Calculated properties

With r²SCAN, we obtain for BaLaTi<sub>2</sub>N<sub>4</sub> in #129 a magnetic moment per atom of 0.0 μB/atom.
Calculations on HgBe<sub>7</sub>Te<sub>8</sub> in #6 with r²SCAN yield a magnetic moment per atom of 0.0 μB/atom.
Calculations on BaCoN in #62 with r²SCAN yield a largest atomic magnetic moment of 1.54 Bohr magnetons and a μ<sub>0M</sub> of 0.00 T.
With r²SCAN, we obtain for the (230) surface of CuGa2PN4 in Pmn21 a surface energy of 1.6 J m⁻².
With GW (G0W0@r2SCAN), we obtain for Na<sub>5</sub>ErMo<sub>4</sub>O<sub>16</sub> in #88 (remark: 4f levels left out) a theoretical band gap of 6.5 eV.
Calculations on the Y<sub>2</sub>MgCu<sub>2</sub>(310) surface in #127 with r²SCAN yield a surface energy of 1.2 J m⁻².
Calculations on the Pb<sub>11</sub>In<sub>6</sub>SnTe<sub>12</sub>I<sub>6</sub>(010) surface in #8 with r2SCAN+rVV10 yield a surface energy of 0.5 J m⁻².
Calculations on the Ti<sub>2</sub>GaAl<sub>4</sub>Ge(010) surface in #65 with PBEsol yield a surface energy of 1.7 J m⁻².